Simulation summary

Formula & Symmetry & Functional & Result \\
\hline
tetragonal Ti₂N₂O & #139 & MS1 & atomic volume 14.3 Å^3/atom \\
tetragonal MnAuCuGeSe₄ & #82 & LDA & net spin moment 0.60 μB per atom \\